{"formula": "ScNbCo2Bi2(001)", "sg": "Pmn21", "case": "outermost layer half a layer of Co, subsurface Co and NbBi, from the bulk band edges", "xc": "hybrid DFT (HSE06)", "E_vac − E_CBM [eV]": 2.9}
{"formula": "CuGaSnS4(110)", "sg": "I-4", "case": "outermost layer half a layer of GaS2, subsurface CuSnS2, from the bulk band edges", "xc": "hybrid DFT (HSE06)", "E_vac − E_CBM [eV]": 4.5}
{"formula": "La11Y5O24", "sg": "C2", "case": "(110) surface, ending in LaO2 over Y2O, from the bulk band edges", "xc": "DFT (r2SCAN)", "E_vac − E_CBM [eV]": 1.1}
{"formula": "Ca2V3O8(31-1)", "sg": "C2/m", "case": "outermost layer 2 O, subsurface VO, from the bulk band edges", "xc": "r2SCAN+U", "E_vac − E_CBM [eV]": 4.1}
{"formula": "HgCdTe2", "sg": "P3m1", "case": "(10-12) surface, ending in half a plane of Cd over Te, from the bulk band edges", "xc": "hybrid DFT (HSE06)", "E_vac − E_CBM [eV]": 5.1}
{"formula": "sulvanite-type Cu3TaS4(100)", "sg": "P-43m", "case": "outermost layer half a layer of Cu, subsurface 2 S, from the bulk band edges", "xc": "hybrid DFT (HSE06)", "E_vac − E_CBM [eV]": 2.3}
{"formula": "double perovskite LiLa2SbO6(010)", "case": "outermost layer O, subsurface O and La, from the bulk band edges", "xc": "hybrid DFT (HSE06)", "E_vac − E_CBM [eV]": 1.3}
{"formula": "BeSiP2", "sg": "I-42d", "case": "(110) surface, ending in BeSiP2 over BeSiP2, from the bulk band edges", "xc": "DFT (r2SCAN)", "E_vac − E_CBM [eV]": 4.3}
{"formula": "CrNbO4(110)", "sg": "C2/m", "case": "outermost layer O, subsurface O and Cr, from the bulk band edges", "xc": "r2SCAN+U", "E_vac − E_CBM [eV]": 3.8}
{"formula": "Cu2BeSnSe4", "sg": "I-4", "case": "(102) surface, ending in 2 Se over Cu2BeSnSe, from the bulk band edges", "xc": "hybrid DFT (HSE06)", "E_vac − E_CBM [eV]": 4.6}
{"formula": "SrMnSbF(101)", "sg": "P4/nmm", "case": "outermost layer Sr, subsurface MnF, from the bulk band edges", "xc": "DFT (r2SCAN)", "E_vac − E_CBM [eV]": 2.0}
{"formula": "Sr2HfS4", "sg": "Pbam", "case": "(010) surface, ending in Sr over S, from the bulk band edges", "xc": "hybrid DFT (HSE06)", "E_vac − E_CBM [eV]": 3.0}
{"formula": "CaIn2P2(10-10)", "sg": "P63/mmc", "case": "outermost layer In (out of InP), subsurface P (out of InP) and Ca, from the bulk band edges", "xc": "DFT (r2SCAN)", "E_vac − E_CBM [eV]": 2.2}
{"formula": "Sr2SnS5", "sg": "P21212", "case": "(041) surface, ending in S (out of SnS5) over Sr4S3, 2 S, SnS4 (out of SnS5) and Sn, from the bulk band edges", "xc": "DFT (r2SCAN)", "E_vac − E_CBM [eV]": 4.0}
{"formula": "Ba2Cu2ThS5(001)", "sg": "C2/m", "case": "outermost layer half a layer of S, subsurface BaS, from the bulk band edges", "xc": "hybrid DFT (HSE06)", "E_vac − E_CBM [eV]": 4.7}
{"formula": "LaSeF(10-10)", "sg": "P63/mmc", "case": "outermost layer F (out of LaF), subsurface La (out of LaF) and 2 Se, from the bulk band edges", "xc": "DFT (r2SCAN)", "E_vac − E_CBM [eV]": 3.1}